Simulation summary

Formula, Space group, Functional, Result
Ag3SbS4, Pmn21, r²SCAN, shortest Sb–S distance 2.37 Å; shortest Ag–S distance 2.53 Å
CoGa2Se4, I-4, r²SCAN, shortest Co–Se distance 2.42 Å; shortest Ga–Se distance 2.42 Å
HgZnSe2, Pna21, r2SCAN+rVV10, shortest Zn–Se distance 2.44 Å; shortest Hg–Se distance 2.66 Å
BaNiP₂O₇, #2, r2SCAN+U, shortest P–O distance 1.49 Å; shortest Ni–O distance 1.99 Å; shortest Ba–O distance 2.72 Å
ZnSe, #160, r²SCAN, shortest Zn–Se distance 2.45 Å
PrBr3, P63/m, r2SCAN+rVV10, shortest Pr–Br distance 3.07 Å
Ga3AlO6, R-3, r²SCAN, shortest Al–O distance 1.87 Å; shortest Ga–O distance 1.91 Å
pyrite-type NiAs₂, #205, r²SCAN, shortest Ni–As distance 2.39 Å
KFe₂S₃, #63, r²SCAN, shortest Fe–S distance 2.21 Å; shortest K–S distance 3.44 Å
Cu₃NbSeS₃, #160, r²SCAN, shortest Nb–S distance 2.31 Å; shortest Cu–S distance 2.33 Å; shortest Nb–Se distance 2.44 Å
CaTa₂O₆, #200, r²SCAN, shortest Ta–O distance 1.97 Å; shortest Ca–O distance 2.35 Å
spinel MgIn₂S₄, -, r²SCAN, shortest Mg–S distance 2.47 Å; shortest In–S distance 2.63 Å